{"compound": "Cu2Na2SSe", "space_group": "Amm2", "method": "GGA-PBEsol", "reciprocal of the direction-averaged inverse hole effective mass [m0]": 0.941}
{"compound": "Ca4PCl5", "space_group": "C2/m", "system": "+2% uniaxial deformation along [100]", "method": "DD-PBE0", "calculated VBM–CBM gap [eV]": 3.90}
{"compound": "BaPb2V6O18", "space_group": "C2", "system": "+3% shear strain between [001] and [010]", "method": "r²SCAN", "lowest ω_opt(Γ) (< 0 if imaginary) [cm^-1]": 31.03}
{"compound": "CrAg3Te4", "space_group": "P-43m", "method": "PBEsol+DMFT", "largest paramagnetic-state d-shell local moment at long times [μ_B]": 2.167, "largest equal-time local magnetic moment of any d shell [μ_B]": 2.866}